DFT results

With DFT-PBEsol, we obtain for C2VZr (P4/mmm) (remark: without LO-TO splitting) a highest phonon wavenumber at q = 0 (without LO–TO splitting) of 735 1/cm.
Calculations on ZrPdSn (F-43m) with DFT-PBEsol yield a Voigt–Reuss–Hill shear modulus of 61.74 GPa, a Young's modulus (Voigt–Reuss–Hill average) of 160.3 GPa, an elastic tensor component C11 of 202.7 GPa, an elastic tensor component C12 of 97.29 GPa and an elastic tensor component C44 of 68.61 GPa.
With PBE+U, we obtain for F7FeNa2Sc (Imma) a highest spin moment of any atom of 3.780 μ_B.
With DFT-PBE, we obtain for AlAsInP (Pmm2) (at 2 GPa) a lattice parameter a of 4.068 Å, a b-axis lattice constant of 4.098 Å, a cell length c of 5.786 Å, a mass per unit volume of 4.264 g/cm^3, a mean nearest-neighbor separation of 2.452 Å and a smallest first-neighbour distance of aluminum of 2.397 Å.
Calculations on Ge2HfO8Sn (Cmm2) (+0.75% biaxial strain in the (001) plane) with HSE06@PBE yield a calculated direct band gap of 3.517 eV.
With DFT-PBEsol, we obtain for CoNiPdPt (Pm) (+0.5% biaxial strain in the (001) plane) a volume per atom of 12.8 Å^3/atom.
With GLLB-SC, we obtain for K2NaAlF6 (Fm-3m) (-0.75% biaxial strain in the (111) plane) an electron effective mass of 0.61 m₀.
Calculations on O5TiW (I4mm) with DFT-r2SCAN (remark: doubtful) yield a hole effective mass (harmonic mean over directions) of 1.448 m₀.
With DFT-PBE, we obtain for Ca8Co3Rh2 (Pm-3m) a volume per atom of 24.9 Å^3/atom.
Calculations on ordered In0.5Ga0.5N (R-3m) (at 8 GPa) with MACE-MPA-0 (machine-learned potential) (remark: without LO-TO splitting) yield a highest phonon wavenumber at q = 0 (without LO–TO splitting) of 575 1/cm.
In the lab, CdS (zincblende, F-43m) at ambient pressure shows a band gap of 2.4 eV (300 K, direct). Calculations on zinc-blende CdS (F-43m) (at 2 GPa) with DFT-r2SCAN yield a calculated band-gap energy of 1.50 eV.
Calculations on La3Ge2N3O4 (I-4m2) with DFT-PBE yield an electron effective mass of 0.27 m₀.
Calculations on Hf2InKSe6 (Amm2) with DFT-PBEsol yield a calculated band-gap energy of 0.00 eV.
With DFT-PBE, we obtain for BCRu (P-6m2) (on the lattice of FeBC) a DOS near EF (about ±0.2 eV) of 0.780 states/eV per atom and an avg. Fermi velocity vF of 3.932 10⁵ m/s.
Experimentally, In0.5Al0.5N (alloy, wurtzite, P63mc) has an optical gap of 2.56 eV (film, sputtered on sapphire, degenerate n-type 10^20-10^21 cm-3, Burstein-Moss shifted). With HSE06@PBE, we obtain for ordered In0.5Al0.5N (Cm) (+1.6% biaxial strain in the (001) plane) a calculated band-gap energy of 2.19 eV.
With DFT-PBE, we obtain for GaAlBi2 (P3m1) (-2.4% uniaxial strain along [0001]) (remark: doubtful: the k-mesh, or the interpolation on it, may be too coarse) a DOS near EF (about ±0.2 eV) of 0.048 states/eV per atom.
Calculations on vacancy-ordered double perovskite cesium hexachlorostannate (Fm-3m) (-2% biaxial strain in the (001) plane) with DFT-PBE yield a static relative permittivity of 6.3.
Calculations on CO6Si2 (C222) with PBE0@PBE yield a calculated band-gap energy of 8.76 eV.
Calculations on Zn4Ta2O9 (P-3c1) (-1% biaxial strain in the (0001) plane) with DFT-r2SCAN yield a hole effective mass (harmonic mean over directions) of 1.471 m₀, an E(ε) − E(0) of 2.429 meV atom⁻¹ and a mean in-plane normal stress in the tension-positive convention of -3.480 GPa.
Calculations on ordered Mg0.75Hg0.25O (Cmmm) (-2.25% biaxial strain in the (100) plane, other dimensions held) with PET-OMAD-S (machine-learned potential) yield an E(ε) − E(0) of 11.92 meV atom⁻¹ and a mean in-plane normal stress in the tension-positive convention of -8.276 GPa.
Calculations on GeO8SiSn2 (Cmm2) (-3.6% biaxial strain in the (010) plane) with DFT-PBEsol yield a maximum distance from Si to its first-shell neighbors of 1.877 Å and a relative change in the (010) interplanar spacing of 1.445 %.
With DFT-PBE, we obtain for Er4MnSb2 (I4/m) a lattice parameter a of 11.58 Å and a cell length c of 5.657 Å.
With SevenNet-l3i5 (machine-learned potential), we obtain for Co2NiPd3Si3 (Pm) a formation energy per atom of -0.56 eV/atom.
With DFT (LDA), we obtain for CoPtW2 (Pmm2) (at 4 GPa) a calculated band-gap energy of 0.00 eV.
Calculations on GeIn2O7Sn (Cm) with DFT-PBE yield an electron effective mass of 0.21 m₀.
Calculations on sodium iron arsenide (NaFeAs) (P4/nmm) (-1% biaxial strain in the (001) plane) with DFT-PBE yield a net spin moment of 0.00 μ_B/atom.
With DFT-PBE, we obtain for Co5SiTb3 (Imma) a formation energy per atom of -0.22 eV/atom.
Calculations on BaSb2 (Pa-3) with DFT-PBEsol yield a DOS near EF (about ±0.4 eV) of 1.203 states/eV per atom and a relative energy vs. the P21/m polymorph of 550.5 meV atom⁻¹.
Calculations on ordered Zr0.5Ti0.5Si (Pmn2_1) with PET-OMAD-S (machine-learned potential) yield a K0 of 142 GPa.
With PET-OMat-S (machine-learned potential), we obtain for Ni2Sb2SrTi (R3m) a formation energy per atom of -0.58 eV/atom.
Calculations on O15Sr6V4Y2 (C2) with DFT-r2SCAN yield a net spin moment of 0.00 μ_B/atom.
Calculations on Sr2TiN2Br2 (I4/mmm) with SevenNet-l3i5+D3(BJ) (machine-learned potential) yield a volume per atom of 19.6 Å^3/atom.